{"compound": "Mo at the Σ5 (210)[001] symmetric tilt grain boundary in fcc Cu", "system": "substituting for Cu, 3.5 solute atoms per nm²", "method": "PBEsol", "remark": "the functionals differ on the solute's moment", "Mo solute magnetic moment [μ_B]": 0.00}